| formula | space group | case | theory | remark | result |
|---|---|---|---|---|---|
| Σ41 (338)[1-10] symmetric tilt grain boundary in bcc W | - | - | r2SCAN | - | d_min(W-W) 2.51 Å |
| the reaction HCHO* → CH2* + O* on Mo/Si-terminated tetragonal MoSi2(110) | - | - | r²SCAN+rVV10//rev-vdW-DF2 | not checked against measurements | reaction energy for separately adsorbed reactants and products -0.86 eV |
| aqueous reaction Zn(OH)(H2O)2-OZn(OH)(H2O)2 + HF (Zn-O scission, cluster model of In, Ga, Zn or Sn oxide, e.g. IGZO, ITO) | - | 3 further explicit waters, etchant at 1 mol/L, an alternative to the lowest path found, a path on which the metal first binds the new group | LC-ωPBE-D3(BJ)/SMD//B3LYP-D4 | this method missed its lab check; the metal has fewer neighbors than in many solids, so may react far more easily than its film; the metal may hold too few waters; ωB97M-V's barriers on metals are below measured ones; forms with a further bridge, which can be much lower, were left out | largest free energy barrier at 25 °C measured from the reactants or any preceding minimum 44.8 kJ mol⁻¹ |
| gas-phase dissociation C5Me5⁻ → C10H14 (SMILES C=C1C(C)=C(C)C(C)=C1C) + H⁻ | - | parent molecule: pentamethylcyclopentadienyl radical | ωB97M-V//ωB97X-D3(BJ) | not checked against measurements | dissociation energy at 0 K 2.72 eV |
| Ba3Pb5 | Cmcm, No. 63 | r2SCAN structure, axes b < a < c | r2SCAN | - | G/A (ballistic) across (111) 0.195 ×10¹⁵ S/m² |
| (001)-oriented silicon substrate with a clean 2×1 germanium cap three atomic layers thick | - | reaction SiHCl3(g) → SiHCl2* + Cl* (dissociative adsorption; the two halves go to the two atoms of one dimer) at whichever two nearby dimer atoms give the lowest path (bare Ge and bare Ge), 2.36 nm² cell | transition-state theory on RPBE//r²SCAN+rVV10 | r2SCAN+rVV10 missed its lab check on barriers | log10 of the reaction rate per free site in s⁻¹ from the gas at 1 Torr and 400 °C -5.6; log10 of the reaction rate per free site in s⁻¹ from the gas at 1 Torr and 600 °C -4.0; log10 of the reaction rate per free site in s⁻¹ from the gas at 1 Torr and 800 °C -3.0; log10 of the reaction rate per free site in s⁻¹ from the gas at 1 Torr and 1000 °C -2.3 |
| isolated neutral Co–Mo diatomic system | - | lowest electronic state found, relative to the separate atoms | scalar-relativistic MP2 | not checked against measurements | interatomic potential energy U(r) at r = 0.7 Å 533.4 eV; interatomic potential energy U(r) at r = 0.8 Å 295.5 eV; interatomic potential energy U(r) at r = 0.9 Å 169.7 eV; interatomic potential energy U(r) at r = 1 Å 98.48 eV; interatomic potential energy U(r) at r = 1.1 Å 56.20 eV |
| amorphous TiO2 with 4.1 OH per nm² | - | (cyclopentadienyl)trimethoxohafnium adsorbed, 1.46 nm² cell | r²SCAN+rVV10 | one patch of a glass that a learned potential made | d(O_ads–Ti_surf), shortest 2.05 Å; d(Hf_ads–O_surf), shortest 2.24 Å; maximum relative elongation of the molecule's Hf–O bonds on adsorption 13 %; net Bader charge on the adsorbed molecule 0.18 e |
| freestanding (100)-oriented HfO2 thin film 6 cation layers thick, cut from the ferroelectric orthorhombic Pca2_1 phase | - | polar axis c, with 4 H2O taken up on each face per 25 Å² cell | r²SCAN+rVV10 | not checked against measurements; some molecules are loosely bound and turn easily; sensitive to the arrangement of H | absolute vacuum-level difference between the two surfaces 0.01 eV; IP − IP_bare (each from the bulk valence band edge and averaged over both faces) -2.40 eV |
| B-tantalum pentoxide | - | point defect Mo_i | HSE06 | - | shortest Mo–O separation, defect charge 0 2.09 Å |
| amorphous Si3N4 with 4.3 NH2 and 4.3 NH per nm² | - | reaction SiH2I2 → SiH2I* + I*, 1.16 nm² cell, gas at 10 Pa | transition-state theory on HSE06-D3(BJ)//r²SCAN+rVV10 | r2SCAN+rVV10 missed its lab check on sticking probabilities; its edge-sharing tetrahedra may be unusually reactive; one patch of a glass that a learned potential made; the adsorbed molecule has a nearly broken bond; the slab has a lower form; with estimated vibrations | log10 of the rate constant from the adsorbed state in s⁻¹ at 250 °C 2.1 |
| (111) face of silicon whose topmost atoms each carry a single hydrogen atom | - | O atom (in C2H5O2; bonded to H and C) of reacted acetic acid (turned into C2H5O2 (with H from the slab, on Si)), coverage 0.87 per nm² | r²SCAN ΔSCF on r²SCAN+rVV10 geometries | other products may be lower | O 1s XPS peak position on a binding-energy scale zeroed at the adsorbate-free surface's vacuum level and calibrated with one measured line 537.73 eV |
| gas-phase reaction GaH3(OMe2) → GaH3 + Me2O | - | - | a collision-limit estimate on r²SCAN-D4//PBE0-D3(BJ) | not checked against measurements | upper-bound log10 k(p→∞) at 200 °C, with k in s⁻¹ 9.2; upper-bound log10 k(p→∞) at 300 °C, with k in s⁻¹ 10.4; upper-bound log10 k(p→∞) at 400 °C, with k in s⁻¹ 11.3 |
| ruthenium aluminide | Pm-3m, No. 221 | in uniaxial strain normal to (111), lateral lattice held | r2SCAN | run without spin, though a magnetic state lies lower at the highest stress; past the first instability in r2SCAN | bond distance r_Ru–Al (bond with the largest elongation, ε_tensile = 18%) 3.046 Å; bond distance r_Ru–Al (bond with the largest elongation, ε_tensile = 21%) 3.124 Å; bond distance r_Ru–Al (bond with the largest elongation, ε_tensile = 24%) 3.201 Å; bond distance r_Ru–Al (bond with the largest elongation, ε_tensile = 27%) 3.279 Å; bond distance r_Ru–Al (bond with the largest elongation, ε_tensile = 30%) 3.356 Å; bond distance r_Ru–Al (bond with the largest elongation, ε_tensile = 33%) 3.434 Å |
| Rh2MoO6 | P42/mnm, No. 136 | r2SCAN structure | r²SCAN + SOC + Boltzmann transport with a constant mean free path | not checked against measurements; it has a gap, or nearly one, in some functional, so may be no metal | transverse Lorentz-force magnetoresistance Δρ/ρ (mean over three axes, B × MFP = 100 T nm) 0.82 %; transverse Lorentz-force magnetoresistance Δρ/ρ (mean over three axes, B × MFP = 1000 T nm) 46 %; orbital Δρ_∥/ρ_0 averaged over three axes at Bℓ = 100 T·nm 0.13 %; orbital Δρ_∥/ρ_0 averaged over three axes at Bℓ = 1000 T·nm 4.6 % |
| C-for-S substitution in suspended single-layer GeS with puckered (phosphorene-like) structure | - | - | HSE06 | a charge is only barely stable; such values missed their lab check | (+1/0) level relative to the valence band maximum 0.01 eV; donor ionization energy (+1/0) 2.44 eV; CTL (+1/0) w.r.t. vacuum -5.58 eV |
| amorphous Ga-Zn oxide (Ga:Zn = 2:1) | - | Zn atom (neighbours O at 1.91, 1.95, 2.05 and 2.07 Å; nearest metal Ga at 3.08 Å; 4.02 Å from the defect) at interstitial H (charge 0; as H on metal; nearest metals Zn at 1.7 Å, Zn at 2.8 Å, Ga at 3.2 Å, Ga at 3.3 Å and Ga at 3.4 Å) | HSE06 on r²SCAN geometries | a learned potential made the glass; the isotropic part lacks core polarization; this form is never the stable one in HSE06 | isotropic ⁶⁷Zn hyperfine coupling constant 1.2 MHz; ⁶⁷Zn hyperfine principal value (smallest in magnitude) -0.1 MHz; principal ⁶⁷Zn hyperfine coupling constant of intermediate magnitude 0.4 MHz; largest-magnitude principal component of the zinc-67 hyperfine interaction 3.4 MHz |
| single hafnium solute atom on a substitutional site 5.2 Å below the (110) surface of rhodium | - | - | BEEF-vdW on rescaled rev-vdW-DF2 geometries | the same calculation in rev-vdW-DF2 missed its lab check on pure metals | substitution energy of Hf for Rh relative to bulk Hf and bulk Rh -2.56 eV |
| Sc-substituted wurtzite AlN (27.1% cation-site substitution) | - | (0001) film at +1% biaxial strain, one quasi-random Al35Sc13N48 cell | r2SCAN | not checked against measurements | basal-plane static dielectric constant at fixed strain 9.32; ε_∥(0) for E ∥ c at fixed strain 12.74 |
| scission of surface-bound CH3CH2C(C)(O)CHCC into surface-bound CH3CH2C(C)O and CHCC on Ru(10-15) | - | - | harmonic transition-state theory on r²SCAN+rVV10//rev-vdW-DF2 | the same calculation in rev-vdW-DF2 missed its lab check on barriers | log10(k_1/s⁻¹), forward step, T = 200 °C 4.1; log10(k_1/s⁻¹), forward step, T = 300 °C 5.8; log10(k_1/s⁻¹), forward step, T = 400 °C 7.0; log10 of the reverse reaction rate per site in s⁻¹ at unit coverages and 300 °C -1.6 |
| pristine Mo(110) | - | C atom (bonded to 2 H, O and C) of intact adsorbed BuOH, coverage 0.89 per nm² | r²SCAN ΔSCF on r²SCAN+rVV10 geometries | its lab check passed, but had no case like this | Fermi-referenced C 1s XPS binding energy calibrated to a single measured peak 286.82 eV |
| elementary step CHCHCHCC* + * → C2H2* + CHCC* on Si-terminated NbSi2(10-12) | - | - | optB88-vdW//rev-vdW-DF2 | not checked against measurements; the surface itself rearranges | reaction energy for separately adsorbed reactants and products 0.29 eV |
| gas-phase reaction SnI4 + H2O → SnI3(OH) + HI | - | - | ωB97M-V//PBE0-D3(BJ) | not checked against measurements | enthalpy change of the reaction at 298 K 82.0 kJ mol⁻¹; free energy change ΔG for the reaction at 298 K, 1 bar 72 kJ mol⁻¹; free energy change ΔG for the reaction at 500 K, 1 bar 64 kJ mol⁻¹; free energy change ΔG for the reaction at 700 K, 1 bar 56 kJ mol⁻¹ |
| substitutional chlorine impurity (Cl_O) in low-density (5.24 g cm⁻³) amorphous InGaZnO4 | - | at an O site originally bonded to Zn at 2.02 Å, Zn at 2.04 Å, In at 2.22 Å, In at 2.23 Å | DD-PBE0 | a learned potential made the glass; not checked against measurements; one site in one model | ΔE_rxn of O vacancy filling (½Cl2 reference, charge 0 → +1, E_F = E_C, negative when favored) -2.23 eV; ΔE_rxn of O vacancy filling (½Cl2 reference, charge +2 → +1, E_F = E_C, negative when favored) -3.49 eV |
| a-InGaZnO (In:Ga:Zn = 5:1:3) | - | Ga atom (bonded to 4 O; 2.53 Å from the defect) at interstitial H (charge -1; as H on metal; nearest metals In at 1.8 Å, Zn at 1.9 Å, In at 2.3 Å, Ga at 2.5 Å and Zn at 3.4 Å) | r2SCAN | not checked against measurements; a learned potential made the glass; usually not the lowest form at this charge; without the cell's charged background, about 0.2 eV higher per unit of positive charge; with the core hole its sign may differ | Ga 1s binding energy shift without final-state effects, relative to the Ga average in the defect-free film -0.19 eV; initial-state ΔBE(Ga 1s) vs. the same atom without the defect -0.28 eV |
| (101) surface of α-cristobalite SiO2 with 4.9 F/nm² | - | ligand transfer F* + Si(CH3)4 → CH3* + SiF(CH3)3, which hands CH3 to a top Si atom (originally bonded to 3 O and 1 F), 1.63 nm² cell | r²SCAN+rVV10 | - | ZPE correction to the activation energy from the adsorbed state -0.02 eV; zero-point energy correction to the transition-state energy, relative to the separated reactants -0.02 eV; zero-point energy change upon adsorption prior to reaction 0 eV; reaction ZPE change, ΔZPE_rxn (separated products minus separated reactants) 0.00 eV |
| fluorinated α-Al2O3(0001), with 10.2 F per nm² | - | reaction Al* + 3 F* + NH3(g) → Al vacancy + AlF3(NH3)(g) at a top Al atom (originally bonded to 3 F and 3 O), in a rebuilt form of the surface, 1.37 nm² cell | RPBE//r²SCAN+rVV10 | not checked against measurements; the starting site has a lower form; the surface has many rebuilt forms, and lower ones may exist | ΔE_rxn per atom removed (overall reaction) 1.35 eV |
| charge-compensated La/Ge co-doped polar orthorhombic Hf0.5Zr0.5O2 (Pca2_1) with La on 6.25% and Ge on 3.12% of cation sites and vacancies on 1.56% of O sites | - | stress-free, one quasi-random Zr15Hf14La2GeO63 cell, single domain, axis 1 the long one and 3 along the polarization as counted from fluorite | HSE06 | not checked against measurements | piezoelectric coefficient d33 -1.3 pm/V; piezoelectric coefficient d31 -4.6 pm/V; piezoelectric coefficient d32 -1.5 pm/V; piezoelectric coefficient d15 -3.0 pm/V; piezoelectric coefficient d24 8.3 pm/V; d33,f of a substrate-clamped film along the c axis -3.05 pm/V |
| an isolated pair of neutral He and Cd atoms | - | lowest electronic state found, relative to the separate atoms | scalar-relativistic CCSD(T) | not checked against measurements | interatomic potential energy U(r) at r = 0.3 Å 847.9 eV; interatomic potential energy U(r) at r = 0.35 Å 585.2 eV; interatomic potential energy U(r) at r = 0.4 Å 412.2 eV; interatomic potential energy U(r) at r = 0.45 Å 296.9 eV; interatomic potential energy U(r) at r = 0.5 Å 218.9 eV; interatomic potential energy U(r) at r = 0.6 Å 126.9 eV |
| gallium nitride | - | point defect Cd_Ga, charge -1 | PBEsol (partly with r²SCAN force constants) + T-matrix | not checked against measurements; the defect's scattering is probably a little low; a weak resonance can come from the cell's size | phonon frequency at the scattering resonance 3.1 THz |
| interstitial C at the coincidence interface of C54 TiSi2(001) with Ta-terminated WC-type TaN(0001) | - | one solute atom per 1.38 nm², matched at 7:19 surface cells, rotated by 4.2°, TaN strained by -1.2% and -1.8%, with a the shortest axis and c the longest | r2SCAN | this method missed its lab check; an idealized interface, with no sites tried inside the TaN; the host has moments that may be an artifact; the conductor would break within itself first | free-surface minus interface segregation energy per solute atom (Rice-Wang, negative = embrittling), with the solute on the TiSi2 fracture surface -0.25 eV; change in interfacial work of separation ΔW_sep per area, solute on the TiSi2 side after fracture -0.03 J/m^2 |
| the gas-phase dissociation RuCl2(CO)3 → RuCl2(CO)2 + CO | - | - | B2GP-PLYP-D3(BJ)//ωB97X-D3(BJ) | not checked against measurements | bond strength (BDE, 0 K) 1.44 eV |